Calculated properties

| crystal | system | method | result |
|---|---|---|---|
| tetragonal diplatinum silicide | +3.6% uniaxial strain along [100], other dimensions held | DFT-PBEsol | average distance from each atom to its closest neighbor 2.470 Å; smallest first-neighbour distance of platinum 2.470 Å; longest Pt–X distance (X = first-shell neighbor) 2.993 Å |
| NaCl-type lithium hydride | -3.6% biaxial strain in the (111) plane, other dimensions held | DFT-PBEsol | average distance from each atom to its closest neighbor 1.943 Å; smallest first-neighbour distance of hydrogen 1.943 Å; longest H–X distance (X = first-shell neighbor) 1.943 Å |